First-principles data

monoclinic HfO2 (P21/c), C on O's site, on the O site with 4 Hf neighbours at a mean 2.20 Å, net spin 0 μB at charge 0 and 1 μB at charge -1 by HISS (remark: one charge is never the lowest (negative U); a lower electronic state was found; the carrier changes its orbital on the way; one vibration describes it poorly; from an extrapolated curve; such barriers missed their lab check, and real ones can be far lower) => classical electron capture barrier at charge 0 from the configuration coordinate diagram 0.03 eV, Marcus barrier height for electron trapping at the defect with charge 0 0.01 eV